Q: What does PBEsol give for a vanadium dopant on an Al site in corundum (aluminium oxide) (neutral, 2 unpaired electrons)?
A: The separation between the vanadium atom and each of its 3 nearest oxygen atoms is 1.94 Å and the V–O distance (4th to 6th nearest O atoms) is 2.03 Å.